First-principles data

With TASK, we obtain for 3R-CuAlO2 a calculated excess of the least direct gap over the band gap in TASK of 0.61 eV. With r2SCAN, we obtain for orthorhombic BaCeO3 (space group Imma, no. 74) a net magnetic moment of 0.00 μB/atom. With r2SCAN+rVV10, we obtain for monoclinic NaGeSiN3 (space group Cc, no. 9) a density of 4.07 g/cm³, an energy above competing phases of 3 meV/atom and a cohesive energy of 4.90 eV/atom. With r2SCAN, we obtain for rhombohedral Al3CrO6 (space group R3, no. 146) a shear modulus of 152 GPa and a Young's modulus of 379 GPa.